Calculated properties

## Cs2TcCl4F2 (space group C2/m)
r2SCAN+rVV10 results
total magnetic moment per atom: 0.00 μB/atom